According to r2SCAN+rVV10, the 237Np Mössbauer spectrum of NpInI$_{4}$ (No. 15) has an isomer shift against NpAl2 (Np) of 27 mm/s. At the DFT-r2SCAN level, CuZr$_{6}$O (No. 2) shows a field gradient Vzz (Cu) of 3.49 ×10²¹ V/m², a field gradient's asymmetry (Cu) of 0.33, a quadrupole coupling size (Cu) of 18.5 MHz, a highest NQR line (Cu) of 9.44 MHz, a field gradient Vzz (O) of 1.54 ×10²¹ V/m² and a field gradient's asymmetry (O) of 0.59. According to DFT-r2SCAN, Rh$_{2}$NiCo (No. 123) has a reflectance (450 nm) of 68 %, a reflectance (550 nm) of 70 %, a reflectance (633 nm) of 70 % and a reflectance (650 nm) of 70 %. According to r2SCAN+rVV10, Bi$_{2}$RhY (No. 129) has a field gradient Vzz (Y) of -2.31 ×10²¹ V/m², a field gradient's asymmetry (Y) of 0.00, a field gradient Vzz (Rh) of -1.95 ×10²¹ V/m² and a field gradient's asymmetry (Rh) of 0.00.